Calculated properties

substrate-free HfO2 film with a thickness of 6 cation layers, cut parallel to the (100) plane of the polar Pca21 crystal, magnesium substituted for hafnium in the outermost cation layer, 1 Mg and 1 oxygen vacancy per 51 Å² (1×2) cell, bare surfaces, polar axis along c by one-shot HSE06 on r²SCAN+rVV10 orbitals and geometries (remark: not checked against measurements; the doped film is only metastable) → solution energy (taking up rock-salt MgO and giving off monoclinic HfO2) 0.190 eV per Mg
Σ3 (111)[1-10] symmetric tilt grain boundary in L12 Al3Sc, normal tensile loading at 0 K, zero lateral strain, bicrystal of 40 sites, 5.8 Å minimum width, 12 Å GB spacing, cutoff 450 eV by DFT (r2SCAN) (remark: not checked against measurements; usually a few % past an instability) → ideal tensile strength (the highest normal stress) 14.7 GPa
amorphous In-Ga-Zn oxide (In:Ga:Zn = 2:1:2), O atom (bonded to 2 In and 2 Zn; 3.79 Å from the defect) at interstitial H (charge -1; as a hydroxyl; nearest metals In at 2.6 Å, Zn at 2.6 Å, Zn at 2.6 Å, In at 2.7 Å and In at 2.8 Å) by DFT (r2SCAN) (remark: such values missed their lab check; a learned potential made the glass; it may ionize in a larger cell; metals trap two of the electrons, and in HSE06 such forms are almost never as stable as charge +1) → quadrupole coupling C_Q of ¹⁷O 1.83 MHz, field-gradient asymmetry η 0.69
wurtzite GaN (space group P63mc), Hg on Ga's site, charge 0, spin 1/2, about Cs symmetry, nucleus: N with 3 Ga at 1.90 to 1.92 Å and 1 Hg at 2.18 Å, 3.59 Å from the atom with the most spin, mean of 2 alike by DD-PBE0 on HSE06 geometries → isotropic ¹⁴N hyperfine coupling a 1.21 MHz, axial ¹⁴N hyperfine coupling b (A∥ = a + 2b) 3.09 MHz, quadrupole coupling eQVzz/h of ¹⁴N 0.53 MHz, net spin on the atom (in its Voronoi cell) 0.055 electrons
amine-functionalized monoclinic HfO2(001) bearing 3.8 bridging NH2 and 3.8 bridging OH groups per square nanometer, surface Hf atom (bonded to 5 O and N, and to O of the adsorbate; 1.2 Å below the adsorbate-free surface's top heavy atom) beside intact adsorbed MeOH, surface coverage 0.95 nm⁻² by r²SCAN ΔSCF on r²SCAN+rVV10 geometries (remark: its lab check passed, but had no case like this; the surface is metastable, as it has a lower form; its calibration, in a metal, may not carry over; less sure for a transition metal in a compound) → core-level Hf 4f7/2 binding energy (from the vacuum level of the adsorbate-free surface, calibrated to one measured line) 20.66 eV
SiO2/Si(001) interface, Si dangling bond (backed by three Si, a centre of the Pb family) near the interface, 0.9 Å into the Si from interface 1, total charge -1, reaction: Si-H + H in a bond of the channel → bare Si + H2 by DFT (r2SCAN) (remark: one path at one site in one model; the bonds that change differ from those named; the reactants have a lower arrangement; only H's modes are counted, with one too many at the saddle; the same calculation in HSE06 missed its lab check) → zero-point correction to the forward barrier (with hydrogen) -0.074 eV, zero-point correction to the forward barrier (with deuterium) -0.053 eV, zero-point correction to the reverse barrier (with hydrogen) -0.054 eV, zero-point correction to the reverse barrier (with deuterium) -0.038 eV, zero-point correction to the reaction energy (with hydrogen) -0.021 eV, zero-point correction to the reaction energy (with deuterium) -0.015 eV
HF/H3PO4-induced Si–O scission in Si(OSiH3)2(OH)-OH (a cluster mimicking SiO2) in aqueous medium, 3 more waters included explicitly, 1 mol dm⁻³ etchant with its components already associated, proceeds associatively by ωB97M-V/SMD//B3LYP-D4 (remark: this method missed its lab check) → Gibbs energy of the reactant complex relative to the separated reactants (25 °C) 33.7 kJ/mol, Gibbs energy of the first transition state relative to the separated reactants (Si-F forms and H transfer, 25 °C) 59.5 kJ/mol, Gibbs energy of the first intermediate relative to the separated reactants (adduct, 25 °C) 37.5 kJ/mol, Gibbs energy of the second intermediate relative to the separated reactants (adduct, 25 °C) 35.4 kJ/mol, Gibbs energy of the third transition state relative to the separated reactants (Si-O breaks, 25 °C) 50.0 kJ/mol, Gibbs energy of the product complex relative to the separated reactants (25 °C) 6.4 kJ/mol
Pt(111) clean surface, reaction F* + BF2* → BF3 (ligand's removal by a reducing agent's fragment; following BF3 → BF2* + F*; the grafted B is bonded to one Pt of the surface), 1.07 nm² surface cell by r²SCAN+rVV10 (remark: its electronic state is in doubt; the saddle may be that of another motion) → Bader charge of the reacting B atom at the transition state 2.01 e, Bader charge of the reacting F atom at the transition state -0.59 e
CuAu-I ordered In0.5Ga0.5As (space group P-4m2), C(As)–H(i) center, In and Ga in alternate (001) planes (the real alloy is mostly random), charge 0, Cs symmetry, local vibrational mode: the 2nd highest of 6, a bend or wag of H across its bond to C by PBEsol at r²SCAN's lattice (remark: the structure may be metastable in r2SCAN) → harmonic wavenumber (64-site cell, one k-point) 799 cm-1
OsAl (space group Pm-3m), freestanding 1.48 nm (110) film, conduction along [1-10] at 300 K, 7 atomic planes thick by PBEsol + non-self-consistent spin-orbit coupling on rescaled r²SCAN geometries (remark: not checked against measurements) → ballistic conductance per width 15.4 G₀/nm, ballistic conductance per cross-sectional area 0.806 ×10¹⁵ S/m², ratio to the bulk's ballistic conductance per area 0.645, ratio to the bulk's conductivity (at the same constant relaxation time) 0.476
ordered Hf0.5Zr0.5O2 (space group Pc), Sc(Hf)–Y(Zr) center, polar orthorhombic phase, Hf and Zr in alternate (001) planes, charge -1, spin 1/2, about C1 symmetry, nucleus: Y with 8 O at 2.15 to 3.07 Å, part of the defect, 2.37 Å from the atom with the most spin by hybrid DFT (HSE06) (remark: this charge is never the stable one; the isotropic part lacks core polarization) → principal ⁸⁹Y hyperfine value (smallest in size) 0.96 MHz, principal ⁸⁹Y hyperfine value (middle in size) 2.42 MHz, principal ⁸⁹Y hyperfine value (largest in size) 2.59 MHz
diffusion of the interstitial C along the coincidence interface of RuAl(110) with N-terminated TiN(111), 13:21 surface unit cells, twist angle 11.3°, in-plane strain in TiN of 1.7% and -1.2% by DFT (PBEsol) (remark: the same calculation in r2SCAN missed its lab check; an idealized interface) → segregation energy from the same defect in bulk RuAl (negative if bound) -0.33 eV
N on C's site with added H near the interface of nitrided SiO2 on the polar faces of 4H-SiC, 6.4 Å into the 4H-SiC from interface 1, the Si face, (0001), of 4H-SiC against nitrided SiO2 by hybrid DFT (HSE06) (remark: one site in one model; shallow levels aren't counted; its depth differs with its charge) → stable charge with the Fermi level at the VBM of 4H-SiC 2 e, stable charge with the Fermi level at the CBM of 4H-SiC 0.00 e
hydroxylated wurtzite ZnO(0001), with 5.6 bridging OH per nm², intact adsorbed N2H4, coverage 0.92 per nm² by r²SCAN on r²SCAN+rVV10 geometries (remark: the slab has an unscreened polarization field; a bond of the surface opens) → shift of the vacuum level by the adsorbate (relative to the adsorbate-free surface) 0.28 eV
zinc-blende gallium phosphide (space group F-43m), P(i), M_tot = 0 μ_B at q = +1, M_tot = 1 μ_B at q = 0, metastable state at q = 0 by hybrid DFT (HSE06) (remark: such values missed their lab check) → relaxation energy (charge +1, from the geometry of charge 0) 0.58 eV, Huang Rhys factor (charge +1, from the geometry of charge 0) 41, effective phonon energy (charge +1, along the +1/0 configuration coordinate) 14 meV, relaxation energy (charge 0, from the geometry of charge +1) 0.31 eV, Huang Rhys factor (charge 0, from the geometry of charge +1) 21, effective phonon energy (charge 0, along the +1/0 configuration coordinate) 14 meV
rutile SnO2 (space group P42/mnm), Sb on Sn's site next to Zn on Sn's site, charge +1, spin 1, about C1 symmetry, nucleus: Zn with 5 O at 1.95 to 2.22 Å, part of the defect, 2.29 Å from the atom with the most spin by DD-PBE0 on HSE06 geometries → quadrupole coupling eQVzz/h of ⁶⁷Zn 17.8 MHz, net spin on the atom (in its Voronoi cell) -0.003 electrons